PBEsol + dilute-defect thermodynamics predicts that a vacancy on the Si sublattice (V$_{\mathrm{Si}}$) in niobium disilicide (NbSi$_{2}$) (space group P6$_{2}$22, no. 180) (remark: not checked against measurements) has an effective defect formation energy in the stoichiometric compound at low temperature of 2.48 eV. ωB97X-D3(BJ) predicts that gaseous IrO2F⁻ (doublet, anion of: fluorodioxoiridium) has a ZPE of 0.194 eV. HSE06 on r²SCAN+rVV10 geometries predicts that polar o-HfO$_{2}$ co-doped on the cation sublattice with In (12.5%) and Nb (12.5%) (stress-free, one quasi-random Hf24In4Nb4O64 cell, uniform polarization reversal through the tetragonal structure) (remark: the tetragonal structure is no minimum here, so the path may pass by others) has a computed energy band gap (at the transition state) of 4.7 eV. r²SCAN+rVV10 gives the etch step (*Ge)2(*GeH)SiF + HF(g) + H2O(g) → (*Ge)(*GeH)SiF2 + *GeH + H2O(g) (HF breaking the Si-Ge back bond, with H2O as the proton's relay; Ge in place of three of the site's Si neighbours) on Si(100)-(2×1), with one H on each dimer atom (1.18 nm² cell) (remark: the saddle covers only a later part of the step) an interatomic Si-F distance in the activated complex (bond made by the reaction) of 1.64 Å, an interatomic O-H distance in the activated complex (bond made by the reaction) of 0.98 Å, an interatomic Ge-H distance in the activated complex (bond made by the reaction) of 1.92 Å, an interatomic F-H distance in the activated complex (bond cleaved by the reaction) of 1.69 Å, an interatomic O-H distance in the activated complex (bond cleaved by the reaction) of 1.14 Å and an interatomic Si-Ge distance in the activated complex (bond cleaved by the reaction) of 3.15 Å. rev-vdW-DF2 gives the dissociation of adsorbed RhCl$_{2}$ into adsorbed RhCl and Cl on Rh(111) (remark: this method missed its lab check) an E$_{TS}$ − E$_{IS}$, with the adsorbed reactant as initial state of 0.32 eV. r²SCAN+rVV10//rev-vdW-DF2 gives dissociation of adsorbed N$_{2}$H$_{4}$ into 2 adsorbed NH$_{2}$ on Mo(110) at a F precoverage of 10.7 nm⁻² (1.12 nm² cell) (remark: not checked against measurements; the layer has a lower arrangement that the search missed) a reaction energy with each species adsorbed separately of -2.41 eV. r²SCAN+rVV10 gives the reaction O-H* + Hf(NMe2)4 → O-Hf(NMe2)3* + HNMe2 (first ligand exchange) on hydroxylated hexagonal La$_{2}$O$_{3}$(0001) surface with 10.0 OH/nm² (1.20 nm² cell) (remark: not checked against measurements) an E$_{ads}$ of the unreacted molecule (negative = bound) of -2.03 eV, a reaction energy ΔE, separated reactants → separated products of -1.48 eV, an E(separated products, best site found) − E(separated reactants) of -2.42 eV, a product-complex energy relative to the separated reactants (products adsorbed, not yet desorbed) of -2.08 eV and an energy of desorption of the gaseous product of 0.60 eV. r2SCAN predicts that an O atom (neighbours Zn at 1.88 Å (which has 4 O), Zn at 1.90 Å (4 O), In at 2.04 Å (3 O); 3.71 Å from the defect) at an O vacancy (charge +1; the missing O was bonded to 1 In and 2 Zn; nearest metals In at 1.7 Å, Zn at 2.1 Å, Zn at 2.7 Å, In at 3.6 Å and In at 3.6 Å) in amorphous In-Zn-O with In:Zn = 5:1 (remark: not checked against measurements; a learned potential made the glass; this form is never the stable one in HSE06) has an oxygen-17 isotropic hyperfine coupling (HFC) of -24.8 MHz, a smallest-magnitude principal value of the ¹⁷O hyperfine tensor of -13.4 MHz, a ¹⁷O hyperfine principal value (intermediate in magnitude) of -14.0 MHz and an oxygen-17 principal hyperfine parameter A of largest magnitude of -47.0 MHz. transition-state theory on HSE06-D3(BJ)//r²SCAN+rVV10 predicts that MoF6 adsorbed on a full inhibitor layer of bis(dimethylamino)dimethylsilane (bound by SiMe2(NMe2)2 + H* → SiC4H12N* + C2H7N; 2.1 per nm²) on a-SiO$_{2}$ with a surface OH coverage of 4.1 per nm² (1.45 nm² cell) (remark: not checked against measurements; its electronic state is in doubt; one patch of a glass that a learned potential made; the slab has a lower form; with estimated vibrations) has an Arrhenius E$_{des}$ for intact molecular desorption at 400 °C of 0.36 eV, a log10 of the rate coefficient for molecular desorption in s⁻¹ at 250 °C of 11.8, a log10 of the rate coefficient for molecular desorption in s⁻¹ at 400 °C of 12.6 and a log10 of the rate coefficient for molecular desorption in s⁻¹ at 550 °C of 13.1. harmonic transition-state theory on r²SCAN+rVV10//rev-vdW-DF2 predicts that the reaction CH2NH* → CH2N* + H* on Ru(0001) (remark: the same calculation in rev-vdW-DF2 missed its lab check on barriers) has a log10(k$_{1}$/s⁻¹), forward step, T = 200 °C of 7.3, a log10(k$_{1}$/s⁻¹), forward step, T = 300 °C of 8.3, a log10(k$_{1}$/s⁻¹), forward step, T = 400 °C of 9.1, a log10 of the backward rate constant in site⁻¹ s⁻¹ at 300 °C and unit coverages of 0.4 and a log10 of the reactive sticking coefficient at 300 °C of 0.0. PBE0-D3(BJ) gives gaseous [Ga(NEt2)3]2 a μ of 0.36 D, a highest occupied molecular orbital eigenvalue, ε$_{HOMO}$ of -5.41 eV, a computed HOMO-LUMO energy gap of 5.15 eV, a zero-point correction of 2203.8 kJ/mol, a standard entropy S° at 298 K of 1048 J/(mol K) and a wavenumber of the strongest IR-active mode in the harmonic approximation of 3119 1/cm. r²SCAN+rVV10 gives a substitutional Ta impurity at the In site (Ta$_{\mathrm{In}}$) in zinc-blende indium phosphide a d$_{min}$(Ta–P), q = +2 of 2.41 Å, a Δr(Ta) from the lattice site, q = +2 of 0.05 Å, a d$_{min}$(Ta–P), q = +1 of 2.44 Å, a Δr(Ta) from the lattice site, q = +1 of 0.05 Å, a d$_{min}$(Ta–P), q = 0 of 2.45 Å and a Δr(Ta) from the lattice site, q = 0 of 0.03 Å.